{"formula": "gas-phase reaction Mo(NtBu)2H(StBu) → Mo(NtBu)2 + tBuSH", "xc": "PBE0-D3(BJ)", "remark": "not checked against measurements; a ground state's spin is unsure", "reaction enthalpy at 298 K [kJ/mol]": 293.1, "reaction entropy at 298 K and 1 bar [J/(mol K)]": 198}
{"formula": "the gas-phase reaction Al(N(CH3)2)2Cl → AlH(N(CH3)2)Cl + CH3NCH2", "xc": "r2SCAN+rVV10//PBE0-D3(BJ)", "remark": "not checked against measurements", "reaction enthalpy at 298 K [kJ/mol]": 172.1}
{"formula": "gas-phase reaction Hf(CH3O)(MeCp)2(CH3) + B(OH)(OSiH3)2 → Hf(OB(OSiH3)2)(MeCp)2(CH3) + CH3OH", "case": "second reactant: a molecular model of boron's hydroxyl; surface modeled: silica", "xc": "r2SCAN-D4//ωB97X-D3(BJ)", "remark": "not checked against measurements", "reaction enthalpy at 298 K [kJ/mol]": -21.0}
{"formula": "gas-phase reaction Al(CH2CHCH2)(CH3)2 → Al(CH3) + CH3CH2CHCH2", "xc": "r2SCAN-D4//PBE0-D3(BJ)", "remark": "not checked against measurements", "reaction enthalpy at 298 K [kJ/mol]": 192.9}
{"formula": "homogeneous gas reaction in which WO2Cl2 and AlH3 swap ligands to yield WH(O)2Cl and AlH2Cl", "xc": "CCSD(T)//ωB97X-D3(BJ)", "remark": "not checked against measurements", "reaction enthalpy at 298 K [kJ/mol]": -37.3}
{"formula": "protonolysis reaction RhCl(CO)2(g) + HI(g) → RhI(CO)2(g) + HCl(g)", "xc": "r2SCAN-D4//ωB97X-D3(BJ)", "remark": "the same calculation in ωB97M-V missed its lab check on transition metals' reaction enthalpies", "reaction enthalpy at 298 K [kJ/mol]": -27.6}
{"formula": "gas-phase reaction HfI4 + SiF(OH)(OSiH3)2 → Hf(OSiF(OSiH3)2)I3 + HI", "case": "second reactant: a molecular model of a silanol beside a fluoride; surface modeled: silica", "xc": "r2SCAN-D4//ωB97X-D3(BJ)", "remark": "not checked against measurements", "reaction enthalpy at 298 K [kJ/mol]": -27.6}
{"formula": "gas-phase reaction AlH2(CH3) → AlH + CH4", "xc": "optB88-vdW//PBE0-D3(BJ)", "remark": "not checked against measurements", "reaction enthalpy at 298 K [kJ/mol]": 105.4}
{"formula": "gas-phase reaction CH3N(CH3)CHO → CH3N(CH3)CO + H", "xc": "r2SCAN-D4//PBE0-D3(BJ)", "remark": "not checked against measurements", "reaction enthalpy at 298 K [kJ/mol]": 378.7}
{"formula": "gas-phase reaction Rh(acac)(chd) + NH3 → Rh(NH2)(chd) + Hacac", "case": "acac: acetylacetonato, chd: 1,3-cyclohexadiene", "xc": "CCSD(T)//PBE0-D3(BJ)", "remark": "not checked against measurements", "reaction enthalpy at 298 K [kJ/mol]": 137.1}
{"formula": "homogeneous gas reaction in which Ga(CH3)3 and SiH(CH3)3 swap ligands to yield GaH(CH3)2 and Si(CH3)4", "xc": "r2SCAN-D4//ωB97X-D3(BJ)", "remark": "not checked against measurements", "reaction enthalpy at 298 K [kJ/mol]": -14.5}
{"formula": "homogeneous gas reaction in which NbBr5 and AlH3 swap ligands to yield NbHBr4 and AlH2Br", "xc": "PBE0-D3(BJ)//ωB97X-D3(BJ)", "remark": "not checked against measurements", "reaction enthalpy at 298 K [kJ/mol]": -64.2}